First-principles data

Compound  System  Method  Remark  Bond distance of the new H-Si bond in the product state [angstrom]  Bond distance of the new Sn-Si bond in the product state [angstrom]
otherwise uncovered Si0.5Ge0.5(001)-2×1, commensurate with the silicon lattice at −2.0% strain  reaction SnH3* → SnH2* + H* (decomposition of an adsorbed fragment; the group's H moves to a surface Si atom that is three or more bonds from its site, and its Sn atom bonds to a surface Si atom that is two bonds from its site) at the two atoms of one dimer (Si-SnH3 and Si-H), surface cell area 2.36 nm²  r2SCAN+rVV10  a state with two lone dangling bonds may have a lower, spin-polarized form; one random arrangement of the alloy  1.49  2.64